Computed values

[DFT-r2SCAN] Zn at the (10-12)[1-210] symmetric tilt grain boundary in hcp Ru, substituting for Ru 2.9 Å from the boundary plane, one solute atom per 0.69 nm² (remark: this method missed its lab check): segregation energy from a substitutional site in bulk Ru (negative if bound) = -0.22 eV